First-principles data

formula; symmetry; functional; result
MoGeSi; P4/nmm; optB88-vdW; density of electronic states g(E) within roughly 0.2 eV on either side of the Fermi level 0.134 states/eV per atom
cubic Mo12SnPb3; Fm-3; r²SCAN; volume per atom 17.0 Å3/atom